Calculated properties

Crystal; Space group; System; Functional; Remark; Result
A15 IrV3; Pm-3n; neutral antisite vanadium on the Ir sublattice, 32-atom supercell; LDA; -; mean density of states in a window of roughly ±0.4 eV centred on EF 0.833 states/eV per atom
CuAl5Ir; P-6m2; Au_{Al} center (site 6 of 6), doped with 10% gold; r2SCAN; -; mean density of states in a window of roughly ±0.4 eV centred on EF 0.381 states/eV per atom
BaNbS3; P63/mmc; Bi substituting for Nb, 1 in 6; vdW-DF; doubtful: the average over energy may be far from the value at the Fermi level itself, and can even change the other way; mean density of states in a window of roughly ±0.4 eV centred on EF 0.139 states/eV per atom
In3Zr2HfC6; Pm; -; PBEsol; -; "mean density of states in a window of roughly ±0.4 eV centred on EF 0.446 states/eV per atom; mixing enthalpy with respect to P2/m ZrInC2 and P2/m HfInC2 -1.608 meV atom⁻¹"
Ni7Co2Fe3; Pmm2; -; WC; -; "mean density of states in a window of roughly ±0.4 eV centred on EF 0.808 states/eV per atom; spin polarization near the Fermi level -50.03 %; largest single-site spin moment (m_max) 2.857 μ_B"
MoTi3CN; C2; -; PBE; -; mean density of states in a window of roughly ±0.4 eV centred on EF 0.546 states/eV per atom
MoTaS4; P-6m2; I_{S} center (next to 3 Ta), on 1 of 16 sublattice sites; rev-vdW-DF2; -; mean density of states in a window of roughly ±0.4 eV centred on EF 0.251 states/eV per atom
ReZrSi; P31m; Sc_{Zr} center, on 1 of 9 sublattice sites; LAK; -; mean density of states in a window of roughly ±0.4 eV centred on EF 0.301 states/eV per atom
Pt2Si; P31m; V_{Si}^{×} center (9-fold site), 27-atom supercell; PBEsol; -; mean density of states in a window of roughly ±0.4 eV centred on EF 0.373 states/eV per atom
NiBaS2; P4/nmm; Fe_{Ni} center, doped with 12.5% iron; PBEsol; -; "mean density of states in a window of roughly ±0.4 eV centred on EF 0.526 states/eV per atom; spin polarization near the Fermi level -1.63 %; net magnetic moment of the simulation cell (spin only) 1.211 μ_B; largest single-site spin moment (m_max) 2.135 μ_B"
Na2HgSn; F-43m; -; PBEsol; -; mean density of states in a window of roughly ±0.4 eV centred on EF 0.189 states/eV per atom
ordered Cs0.5Rb0.5AgF3; I422; -; AM05; -; mean density of states in a window of roughly ±0.4 eV centred on EF 0.257 states/eV per atom
PtPdGeSi; Cm; -; PBEsol; -; mean density of states in a window of roughly ±0.4 eV centred on EF 0.263 states/eV per atom
RuIr3O8; Cmmm; Bi substituting for Ir (site 2 of 2), 1 in 6; SCAN; -; mean density of states in a window of roughly ±0.4 eV centred on EF 0.473 states/eV per atom
Cu3MnNi4; I4/mmm; -; r2SCAN; doubtful; "mean density of states in a window of roughly ±0.4 eV centred on EF 0.771 states/eV per atom; spin polarization near the Fermi level -46.00 %"
ordered TiW0.5Mo0.5Si2; Pmm2; -; AM05; -; mean density of states in a window of roughly ±0.4 eV centred on EF 0.442 states/eV per atom